{"compound": "methylated a-SiO2 slab modeling SiOCH, bearing 2.8 Si-CH3 groups and 1.4 OH groups per nm²", "system": "reaction O-H* + Ge2H6 → O-GeH2(GeH3)* + H2, 1.45 nm² cell", "method": "rev-vdW-DF2//r2SCAN+rVV10", "remark": "r2SCAN+rVV10 missed its lab check on barriers; one patch of a glass that a learned potential made; the slab may have a lower form", "activation barrier (from the adsorbed state) [eV]": 1.91, "transition-state energy (relative to the separated reactants) [eV]": 1.49}
{"compound": "bare α-Al2O3 surface with (0001) orientation", "system": "reaction MoF6 → MoF5* + F* (dissociative adsorption), 1.37 nm² cell", "method": "HSE06-D3(BJ)//r2SCAN+rVV10", "remark": "r2SCAN+rVV10 missed its lab check on barriers; a barrierless path may exist; a lower path may exist; the path was followed in a higher electronic state; the saddle covers only part of the step; the saddle may be that of another motion; the surface has already gained unpaired spins", "activation barrier (from the adsorbed state) [eV]": 0.87}
{"compound": "H/Si(001)-(2×1)", "system": "reaction Si3H8(g) + H* → SiH3* + Si2H6(g) (exchange with a surface group; the molecule's Si atom gives one of its own H atoms to the leaving group, and takes the surface's) at a surface Si atom, 2.36 nm² cell", "method": "HSE06-D3(BJ)//r2SCAN+rVV10", "remark": "not checked against measurements", "activation barrier (from the adsorbed state) [eV]": 1.84, "transition-state energy (relative to the separated reactants) [eV]": 1.18, "reverse barrier (from the adsorbed products) [eV]": 1.89, "overall barrier (largest rise from any state to a later one, desorption included) [eV]": 1.84}
{"compound": "Si(001)-(2×1):H with non-rebonded SB steps", "system": "reaction H* + H* → H2(g) (recombinative desorption) at two neighbouring atoms of a step's edge (Ge-H and Ge-H), 4.73 nm² cell", "method": "HSE06-D3(BJ)//r2SCAN+rVV10", "remark": "r2SCAN+rVV10 missed its lab check on barriers; a spin crossing wasn't calculated; a state with two lone dangling bonds may have a lower, spin-polarized form", "activation barrier [eV]": 1.92, "reverse barrier (from the adsorbed products) [eV]": 0.06}
{"compound": "β-Si3N4(0001) with mixed OH/NH termination (6.0 and 6.0 groups per nm², respectively)", "system": "reaction Mo(CO)6 → Mo(CO)5* + CO, 1.50 nm² cell", "method": "rev-vdW-DF2//r2SCAN+rVV10", "remark": "r2SCAN+rVV10 missed its lab check on barriers; the slab has a lower form", "activation barrier (from the adsorbed state) [eV]": 1.50, "transition-state energy (relative to the separated reactants) [eV]": 1.01}
{"compound": "clean Ru(0001)", "system": "reaction Si(nBu)(OH)3 → C4H11O3Si* + H* (by C-H scission; Si(nBu)(OH)3 = butyltrihydroxysilane), 1.01 nm² cell", "method": "optB88-vdW//r2SCAN+rVV10", "remark": "r2SCAN+rVV10 missed its lab check on barriers; crowded by its periodic images", "activation barrier (from the adsorbed state) [eV]": 0.67, "transition-state energy (relative to the separated reactants) [eV]": -0.76}
{"compound": "amorphous SiBCN with 8% H (modelled as Si28B24N54C8H10)", "system": "reaction B-C + H2O → B-OH + H-C of one molecule with one B-C bond, at the bond with the lowest transition state found", "method": "PBE0-D3(BJ) on r2SCAN+rVV10 geometries", "remark": "barely checked against measurements; the glass is a bond-switching model; this glass's gap and easiest reactions may be those of defects; probably about 0.2 eV too low, to judge by coupled cluster on molecules; the molecule may have easier ways to react", "activation barrier (from the molecule's lowest state beside the bond) [eV]": 1.11}
{"compound": "4H-SiC(0001) covered with H", "system": "reaction CH4(g) + H* → CH3* + H2(g) (exchange with a surface group; the two bonds swap partners) at a surface Si atom, 0.98 nm² cell", "method": "ωB97M-V//r2SCAN+rVV10", "remark": "not checked against measurements", "activation barrier (from the adsorbed state) [eV]": 3.59, "transition-state energy (relative to the separated reactants) [eV]": 3.48, "reverse barrier (from the adsorbed products) [eV]": 3.39, "overall barrier (largest rise from any state to a later one, desorption included) [eV]": 3.59}
{"compound": "β-ZrF4(100) surface", "system": "ligand transfer F* + AlCl(CH3)2 → CH3* + AlFCl(CH3), which hands CH3 to a top Zr atom (originally bonded to 6 F; already with 2 CH3 in place of as many F), 1.54 nm² cell", "method": "rev-vdW-DF2//r2SCAN+rVV10", "remark": "r2SCAN+rVV10 missed its lab check on barriers; a higher saddle may lie on the way; a lower path may exist; the barrier may be largely the molecule's release from another site; the saddle may be that of another motion; this method's largest rise lies between other states", "activation barrier (from the adsorbed state) [eV]": 1.86, "transition-state energy (relative to the separated reactants) [eV]": 0.60, "reverse barrier (from an intermediate) [eV]": 1.01}